Computed values

| formula | symmetry | case | functional | remark | N(E) within ~0.4 eV of EF [states/eV per atom] |
|---|---|---|---|---|---|
| PdAu | R-3m | under +0.8% of biaxial strain in the (0001) plane ({111} on the underlying cubic axes) | r2SCAN | doubtful | 0.591 |